RPBE ΔSCF on r²SCAN+rVV10 geometries predicts that a Hf atom (bonded to 2 Cl and 10 C) of intact adsorbed HfCp2Cl2 on adsorbate-free Cu (111) facet (adsorbed at an areal density of 1.14/nm²) (remark: not checked against measurements; a charge-transfer final state, so the main line may lie higher; less sure for a transition metal in a compound) has a core-level Hf 4f7/2 binding-energy shift (relative to Hf bonded to 2 Cl and 10 C in gaseous HfCp2Cl2, after adding the adsorbate-free surface's work function) of -1.16 eV.
r²SCAN-D4//ωB97X-D3(BJ) predicts that gaseous V(O)Me⁻ (quartet, anion of: methyloxovanadium) (remark: the doublet is spin-contaminated, so the true gap may differ much) has an electronic spin-state splitting E_doublet − E_quartet of 0.31 eV.